{"compound": "CuZr₂ (001) surface", "space_group": "I4/mmm", "system": "11.0 Å thick film", "method": "LDA", "remark": "doubtful: it includes the strain energy of another functional's geometry", "γ_surf [J/m2]": 2.40}
{"compound": "MoAl₅", "space_group": "P1̄", "method": "r2SCAN", "a-axis length [Å]": 4.901, "lattice parameter b [Å]": 4.902, "c-axis length [Å]": 9.183}
{"compound": "ordered PtGe₀.₅Si₀.₅", "space_group": "P2₁/m", "method": "PET-OMat-S (machine-learned potential)", "mean atomic volume [Å^3/atom]": 16.1}
{"compound": "CoGa₂ (001) surface", "space_group": "P4/mmm", "system": "11.4 Å thick film", "method": "vdW-DF-cx", "theoretical bandgap energy [eV]": 0.00}
{"compound": "orthorhombic TaNi₃ (100) surface", "system": "6.4 Å thick film", "method": "PET-OMat-S (machine-learned potential)", "γ_surf [J/m2]": 2.33}
{"compound": "HfSnS₄", "space_group": "Imma", "method": "PET-MAD-S 1.6 (machine-learned potential)", "GH [GPa]": 27.61, "Young's modulus E in the Hill approximation [GPa]": 68.59}
{"compound": "OsFeNi2B4", "space_group": "Pm", "method": "PBE", "average distance d_avg from Fe to the 7 nearest atoms [Å]": 2.139, "average distance d_avg from Ni to the 7 nearest atoms [Å]": 2.194}
{"compound": "Cu₂InAlO₄", "space_group": "P3̄m1", "method": "HSE06", "theoretical largest eigenvalue gap in the neighborhood of the Fermi level [eV]": 1.994, "theoretical gap between the highest occupied and lowest unoccupied levels [eV]": 1.994}
{"compound": "CaAlSi", "system": "(112̄0)-oriented slab, film thickness ~10 Å, plane indexed on the ordered lattice, Mg replacing the outermost Ca atoms", "method": "PBE", "mean NN distance [Å]": 2.665, "thickness between the outermost atoms [Å]": 8.787, "distance from a substituted site to the nearest host atom in the film [Å]": 2.822}
{"compound": "TiCrC₂ (112̄0) surface", "space_group": "R3̄m", "system": "7.3 Å thick film", "method": "PBE", "remark": "doubtful", "WF [eV]": 4.19}
{"compound": "ErTaO₄ (100) surface", "space_group": "I4̄m2", "system": "4.0 Å thick film", "method": "PBEsol", "γ_surf [J/m2]": 0.56}
{"compound": "GeSi4", "space_group": "R3m", "system": "neutral Si vacancy (site 4 of 8), 40-atom cell, Ge-rich", "method": "PBEsol", "remark": "doubtful", "formation enthalpy [eV]": 3.11}
{"compound": "B2 CoAl", "measured": "formation enthalpy = -26.4 kcal/mol (298 K)", "method": "PBE", "remark": "doubtful: it includes the strain energy of another functional's geometry", "ΔEf [eV per atom]": -0.58}
{"compound": "NbSe₂", "system": "neutral vacant selenium site (Va_Se) in a sheet, 36-atom host supercell", "method": "PBEsol", "WF [eV]": 5.39}
{"compound": "cubic NbC", "measured": "a = 4.461 Å (γ, fcc (rock-salt)), density = 7.8 g/cm³ (face-centred cubic)", "method": "PBEsol", "a-axis length [Å]": 4.443, "D_calc [g cm⁻³]": 7.946, "mean NN distance [Å]": 2.221, "closest atom–atom distance [Å]": 2.221}
{"compound": "SnGe10Si", "space_group": "Pm", "system": "neutral Ge interstitial, 24-atom cell, from the pure elements", "method": "r2SCAN", "remark": "doubtful: it includes the strain energy of another functional's geometry", "formation enthalpy [eV]": 3.86}